We ran PET-OMat-S (machine-learned potential) on Ge3Si3N8 (P-6) (+2% uniaxial strain along [0001], other dimensions held) and found that its strain energy is 6.235 meV per atom and its tension-positive uniaxial stress is 8.474 GPa.

We ran DFT (PBEsol) on the titanium tantalum silicide TiTa2Si6 (C222) (+0.8% uniaxial strain parallel to [100]) and found that its longest Ta–neighbour distance in the first coordination sphere is 2.783 Å and its average transverse strain is -0.104 %.

We ran r2SCAN meta-GGA on Au3Cu3Sn5Sb (P3m1) and found that its calculated energy gap is 0.0 eV.

We ran rev-vdW-DF2 on Rb2CdHfSe4 (P-6m2) and found that its DOS near EF (about ±0.2 eV) is 0.545 states/eV per atom.